ReMoVSe5Te [Cm] by HSE06+D3 → shortest distance from Re to its first shell of neighbours 2.479 Å, longest distance from Re to its first shell of neighbours 2.487 Å